With DFT-PBE, we obtain for rutile (titanium dioxide) (biaxial ε∥ = +1.5%, (001) plane) a strain normal to the (001) plane of -0.861 %.
With DFT-PBEsol, we obtain for Ru4NbTaTi2 in P4/mmm, no. 123 (biaxial ε∥ = +2%, (001) plane) a strain normal to the (001) plane of -2.064 %.
With DFT-PBEsol, we obtain for Li2CaGeO4 (lithium calcium germanate) in I-42m, no. 121 (biaxial ε∥ = -0.5%, (001) plane) a strain normal to the (001) plane of 0.786 %.
Calculations on Sr3ZrHf2O9 in P4/mmm (-1.5% biaxial strain in the (001) plane) with DFT-PBEsol yield a strain normal to the (001) plane of 0.655 %.
With DFT-PBE, we obtain for Cr3W2Ta3N4 in P4mm, no. 99 (biaxial ε∥ = +2.4%, (001) plane) a strain normal to the (001) plane of -1.447 %.
With DFT-PBEsol, we obtain for Pd6FeMn in P4/mmm, no. 123 (biaxial ε∥ = +0.75%, (001) plane) a strain normal to the (001) plane of -0.949 %.
Calculations on GaInCu2S4 in I-4, no. 82 (biaxial ε∥ = -1%, (001) plane) with DFT-PBE yield a strain normal to the (001) plane of 1.201 %.
With DFT-PBEsol, we obtain for Cr2Tl in I4/mmm (+3% biaxial strain in the (001) plane) a strain normal to the (001) plane of -3.817 %.